ordered ZrIn0.5Al0.5 in I4/mmm was studied in MS0, where its density of states within about 0.4 eV of the Fermi energy equals 0.625 states/eV per atom.
Within r²SCAN, mercury on the silver site (Hg(Ag)) (8-fold site) in Ag2CuAsO4 in P1 (substituted fraction x = 1/10) is found to have a total spin magnetic moment of the cell of 1 μ_B and a highest spin magnetic moment among all atomic sites of 0.387 μ_B.
Within DFT-LDA, ordered AlP0.5Sb0.5 in Pmc21 is found to have a theoretical minimum vertical band gap of 0.779 eV.
Within AM05, a neutral nitrogen antisite on the carbon site (N(C)) in PbC2N2S2 in C2/c (relative to the pure elements, supercell of 28 atoms) (remark: doubtful: it includes the strain energy of another functional's geometry) is found to have a ΔEf of 1.29 eV.
A neutral missing iridium atom (Va(Ir)) (next to 10 Ir and 2 V) in VIr8 in I4/mmm (27-atom supercell, V-rich conditions) was studied in r2SCAN+SOC (remark: doubtful: it includes the strain energy of another functional's geometry), where its ΔEf equals 2.16 eV.
Within rVV10, aluminum on the tellurium site (Al(Te)) in Bi2TeO5 in Aem2 (substituted fraction x = 1/4) is found to have a total spin magnetic moment of the cell of 1 μ_B and a highest spin magnetic moment among all atomic sites of 0.224 μ_B.
Within r²SCAN, a neutral missing sulfur atom (v(S)) (site 1 of 2) in Zr2InS4 in P2/m (supercell size: 28 atoms) is found to have a density of states within about 0.4 eV of the Fermi energy of 0.400 states/eV per atom.
The (10-10) surface of NaTl2CrCl6 in P-3m1 (6.0 Å film) was studied in r²SCAN, where its total magnetic moment per atom equals 0.30 μB per atom.